With DFT-r2SCAN, we obtain for tetragonal In2MgGe (space group No. 123) a ħω_p (intraband, unscreened) of 9.18 eV, a lowest principal unscreened plasma frequency of 8.82 eV, a position of the lowest plasmon resonance of 12.37 eV, a localised surface plasmon Q factor (−ε1/ε2) for 633 nm light of 1.3, a solar absorptivity of the opaque material of 15 % and a fraction of daylight transmitted by a 10-nm-thick film of 13 %.
Calculations on monoclinic CuPtTi2 (space group No. 11) with DFT-r2SCAN yield an average Ti Bader charge of 1.30 e, an average Pt Bader charge of -1.98 e and an average Cu Bader charge of -0.62 e.
With r2SCAN + spin-orbit coupling, we obtain for cubic CdS (space group No. 216) a SOC-induced split-off energy of the valence band of 0.042 eV, a magnitude of the valence-band spin splitting of 1 meV and a spin-orbit-induced spin splitting in the conduction band of 0.00 meV.
With DFT-r2SCAN, we obtain for orthorhombic Zn2LaCa2 (space group No. 63) a nearest-neighbour bond length d(La–Zn) of 3.09 Å and a nearest-neighbour bond length d(Ca–Zn) of 3.11 Å.